Computed values

Crystal; Case; Theory; Remark; Binding energy relative to 2 separated H interstitials 6.3 Å deep in amorphous In3GaZn2O8 (positive for binding), with the Fermi level at the a-In3GaZn2O8 VBM [eV]; Energy gained by binding 2 separate interstitial H atoms from 6.3 Å into a-In3GaZn2O8 (positive if bound), EF at the middle of the a-In3GaZn2O8 band gap [eV]
O vacancy with 2 added H atoms near the amorphous HfO2/amorphous In3GaZn2O8 interface; d_int = 0.5 Å (in a-In3GaZn2O8, from interface #1); HSE06; "one site in one model; a lower structure may be missing; the passivant doesn't stay bonded at the defect; a nearby site is lower; a lower state of another sort isn't counted; includes a wider rearrangement of the stack; not checked against measurements"; -1.53; -1.53